Calculated properties

| Crystal | Symmetry | Case | Theory | Remark | Result |
|---|---|---|---|---|---|
| ZnLi(110) surface | Pm-3m | slab thickness = 4.3 Å | PBE+D3 | - | near-Fermi-level density of states (DOS, window half-width ≈ 0.2 eV) 0.556 states/eV per atom |
| FeB-type titanium monosilicide(100) surface | - | slab thickness = 6.5 Å | DFT (PBEsol) | doubtful | near-Fermi-level density of states (DOS, window half-width ≈ 0.2 eV) 0.571 states/eV per atom |
| B2 AuMg | Pm-3m | (110) surface, 18.4 Å film | LDA (VWN) | - | near-Fermi-level density of states (DOS, window half-width ≈ 0.2 eV) 0.319 states/eV per atom |
| IrRhO4(100) surface | Cmmm | slab thickness = 9.6 Å | DFT (PBE) | - | near-Fermi-level density of states (DOS, window half-width ≈ 0.2 eV) 0.727 states/eV per atom |
| Sn2PdAu | - | (11-20)-oriented film, about 8 Å thick, with indium in place of the outermost tin | DFT (PBEsol) | - | near-Fermi-level density of states (DOS, window half-width ≈ 0.2 eV) 0.540 states/eV per atom |
| VTiO4 | Cmmm | - | DFT-LDA | - | near-Fermi-level density of states (DOS, window half-width ≈ 0.2 eV) 0.494 states/eV per atom; electron spin polarization in an energy window around E_F 97.70 %; maximum spin magnetic moment on a single atom 1.026 μB |
| WSiC2(11-20) surface | R3m | slab thickness = 9.3 Å | DFT (PBEsol) | - | near-Fermi-level density of states (DOS, window half-width ≈ 0.2 eV) 0.392 states/eV per atom |
| PdCo(11-20) surface | P-6m2 | slab thickness = 5.3 Å | DFT (PBE) | - | near-Fermi-level density of states (DOS, window half-width ≈ 0.2 eV) 1.336 states/eV per atom; electron spin polarization in an energy window around E_F -80.56 %; maximum spin magnetic moment on a single atom 2.061 μB |